First-principles data

r2SCAN+rVV10 gives one Mg atom adsorbed on O-covered TiN(111) (1 ML O at the positions of the next N plane) (remark: an idealized termination) a nearest O neighbor distance at the minimum-energy binding site of 1.94 angstrom, an elevation above the unadsorbed surface's outermost atom at the energetically lowest site of 1.18 angstrom, a Bader charge at the preferred adsorption site of 1.74 e and an unsigned Hirshfeld spin moment of the adatom in its ground-state adsorption site of 0.00 μ_B.